{"compound": "Cd4TeS3", "space_group": "R3m", "system": "temp. 300 K", "method": "r2SCAN+rVV10", "cubic anharmonic force as a percentage of the harmonic force at classical thermal displacements": 24, "% of heat-carrying phonon scattering from 4ph processes": 32, "off-diagonal contribution to lattice thermal conductivity in percent": 3}
{"compound": "Al3O3N", "space_group": "R-3m", "system": "at 300 K", "method": "DFT (r2SCAN)", "cubic anharmonic force as a percentage of the harmonic force at classical thermal displacements": 12, "% of heat-carrying phonon scattering from 4ph processes": 3, "off-diagonal contribution to lattice thermal conductivity in percent": 2}
{"compound": "HfVSi2O7", "space_group": "C2", "system": "temp. 600 K", "method": "r2SCAN+U", "cubic anharmonic force as a percentage of the harmonic force at classical thermal displacements": 20, "% of heat-carrying phonon scattering from 4ph processes": 20, "off-diagonal contribution to lattice thermal conductivity in percent": 15}
{"compound": "SrGa2Si2O8", "space_group": "C2/c", "system": "temp. 300 K", "method": "DFT (r2SCAN)", "cubic anharmonic force as a percentage of the harmonic force at classical thermal displacements": 14, "% of heat-carrying phonon scattering from 4ph processes": 20, "off-diagonal contribution to lattice thermal conductivity in percent": 49}
{"compound": "BaAlSi5O2N7", "space_group": "P1", "system": "at 600 K", "method": "DFT (r2SCAN)", "cubic anharmonic force as a percentage of the harmonic force at classical thermal displacements": 16, "% of heat-carrying phonon scattering from 4ph processes": 16, "off-diagonal contribution to lattice thermal conductivity in percent": 16}
{"compound": "AgPtIrO6", "space_group": "P-31c", "system": "temp. 600 K", "method": "DFT (r2SCAN)", "cubic anharmonic force as a percentage of the harmonic force at classical thermal displacements": 22, "% of heat-carrying phonon scattering from 4ph processes": 13, "off-diagonal contribution to lattice thermal conductivity in percent": 9}
{"compound": "CuFeAsO6", "space_group": "C2/c", "system": "temp. 300 K", "method": "r2SCAN+U", "cubic anharmonic force as a percentage of the harmonic force at classical thermal displacements": 13, "% of heat-carrying phonon scattering from 4ph processes": 8, "off-diagonal contribution to lattice thermal conductivity in percent": 3}
{"compound": "Ba2Zr3S8", "space_group": "C2/m", "system": "temp. 300 K", "method": "r2SCAN+rVV10", "cubic anharmonic force as a percentage of the harmonic force at classical thermal displacements": 19, "% of heat-carrying phonon scattering from 4ph processes": 6, "off-diagonal contribution to lattice thermal conductivity in percent": 8}
{"compound": "Na4BiPu3S8", "space_group": "R-3m", "system": "at 300 K", "method": "DFT (r2SCAN)", "cubic anharmonic force as a percentage of the harmonic force at classical thermal displacements": 20, "% of heat-carrying phonon scattering from 4ph processes": 8}
{"compound": "sodium yttrium oxide (NaYO2)", "space_group": "C2/c", "system": "temp. 600 K", "method": "DFT (r2SCAN)", "cubic anharmonic force as a percentage of the harmonic force at classical thermal displacements": 21, "% of heat-carrying phonon scattering from 4ph processes": 26, "off-diagonal contribution to lattice thermal conductivity in percent": 24}
{"compound": "CaAl2Ge2O8", "space_group": "P-3", "system": "temp. 300 K", "method": "DFT (r2SCAN)", "cubic anharmonic force as a percentage of the harmonic force at classical thermal displacements": 15, "% of heat-carrying phonon scattering from 4ph processes": 17, "off-diagonal contribution to lattice thermal conductivity in percent": 5}
{"compound": "NiMnO2(OH)", "space_group": "Cmc2_1", "system": "temp. 600 K", "method": "r2SCAN+U", "cubic anharmonic force as a percentage of the harmonic force at classical thermal displacements": 24, "% of heat-carrying phonon scattering from 4ph processes": 10, "off-diagonal contribution to lattice thermal conductivity in percent": 5}
{"compound": "CaMn3O(PO4)3", "space_group": "P2_1/m", "system": "temp. 600 K", "method": "r2SCAN+U", "cubic anharmonic force as a percentage of the harmonic force at classical thermal displacements": 19, "% of heat-carrying phonon scattering from 4ph processes": 26, "off-diagonal contribution to lattice thermal conductivity in percent": 60}
{"compound": "orthorhombic vanadium hemicarbide", "system": "temp. 600 K", "method": "DFT (r2SCAN)", "cubic anharmonic force as a percentage of the harmonic force at classical thermal displacements": 17, "% of heat-carrying phonon scattering from 4ph processes": 13, "off-diagonal contribution to lattice thermal conductivity in percent": 1}
{"compound": "ZnIn2Se4", "space_group": "I-4", "system": "at 300 K", "method": "r2SCAN+rVV10", "cubic anharmonic force as a percentage of the harmonic force at classical thermal displacements": 19, "% of heat-carrying phonon scattering from 4ph processes": 10, "off-diagonal contribution to lattice thermal conductivity in percent": 1}
{"compound": "Ca2ZnMoO6", "space_group": "R3", "system": "at 300 K", "method": "DFT (r2SCAN)", "cubic anharmonic force as a percentage of the harmonic force at classical thermal displacements": 16, "% of heat-carrying phonon scattering from 4ph processes": 8, "off-diagonal contribution to lattice thermal conductivity in percent": 18}
{"compound": "dichromium trisulfide (Cr2S3)", "space_group": "P2_1/m", "system": "temp. 300 K", "method": "DFT (r2SCAN)", "cubic anharmonic force as a percentage of the harmonic force at classical thermal displacements": 16, "% of heat-carrying phonon scattering from 4ph processes": 3, "off-diagonal contribution to lattice thermal conductivity in percent": 1}
{"compound": "Ag2CuMnO4", "space_group": "P2/m", "system": "at 600 K", "method": "r2SCAN+U", "cubic anharmonic force as a percentage of the harmonic force at classical thermal displacements": 23, "% of heat-carrying phonon scattering from 4ph processes": 24, "off-diagonal contribution to lattice thermal conductivity in percent": 6}
{"compound": "BaAs2O6", "space_group": "C2/c", "system": "temp. 600 K", "method": "DFT (r2SCAN)", "cubic anharmonic force as a percentage of the harmonic force at classical thermal displacements": 19, "% of heat-carrying phonon scattering from 4ph processes": 14, "off-diagonal contribution to lattice thermal conductivity in percent": 19}
{"compound": "CuGaTeS", "space_group": "I212121", "system": "at 600 K", "method": "DFT (r2SCAN)", "cubic anharmonic force as a percentage of the harmonic force at classical thermal displacements": 30, "% of heat-carrying phonon scattering from 4ph processes": 23, "off-diagonal contribution to lattice thermal conductivity in percent": 7}
{"compound": "Ag2Cr2GeS6", "space_group": "C2/m", "system": "temp. 300 K", "method": "DFT (r2SCAN)", "cubic anharmonic force as a percentage of the harmonic force at classical thermal displacements": 17, "% of heat-carrying phonon scattering from 4ph processes": 18, "off-diagonal contribution to lattice thermal conductivity in percent": 3}
{"compound": "Sr3CuPtO6", "space_group": "C2/c", "system": "temp. 300 K", "method": "DFT (r2SCAN)", "cubic anharmonic force as a percentage of the harmonic force at classical thermal displacements": 16, "% of heat-carrying phonon scattering from 4ph processes": 5, "off-diagonal contribution to lattice thermal conductivity in percent": 7}
{"compound": "SnP2S6", "space_group": "R3", "system": "at 300 K", "method": "r2SCAN+rVV10", "cubic anharmonic force as a percentage of the harmonic force at classical thermal displacements": 16, "% of heat-carrying phonon scattering from 4ph processes": 7, "off-diagonal contribution to lattice thermal conductivity in percent": 1}
{"compound": "Y4N2Te2S", "space_group": "C2/m", "system": "at 300 K", "method": "DFT (r2SCAN)", "cubic anharmonic force as a percentage of the harmonic force at classical thermal displacements": 15, "% of heat-carrying phonon scattering from 4ph processes": 5, "off-diagonal contribution to lattice thermal conductivity in percent": 3}